DFT results

| crystal | theory | remark | activation barrier from reactants adsorbed at infinite separation [eV] |
|---|---|---|---|
| elementary step cyclo[C(C(CH)(CH3))CHCHC(CH2)CHCH]* + O* -> cyclo[C(C(C)(CH3))CHCHC(CH2)CHCH]* + OH* on the Ru(10-11) surface | rev-vdW-DF2 | this method missed its lab check | 1.43 |
| the reaction CH3OH* + Cl* → CH3O* + HCl* on Rh(211) | RPBE//rev-vdW-DF2 | freeing the products takes more than this barrier; only an estimate, as no saddle converged; a reactant or product has no intact minimum | 1.28 |
| conversion of adsorbed CH2C(C)O and adsorbed oxygen into adsorbed CHC(C)O and adsorbed OH on Mo(111) | rev-vdW-DF2 | this method missed its lab check; the barrier may be too low, as DFT didn't follow the whole path | 1.30 |
| cyclo[CH(O)CHCH2CH2CHCH]_ad + O_ad → cyclo[CH(O)CHCH2CHCHCH]_ad + OH_ad on the (111) surface of Ir | optB88-vdW//rev-vdW-DF2 | the same calculation in rev-vdW-DF2 missed its lab check; a lower path, on which other bonds change too, may exist | 1.20 |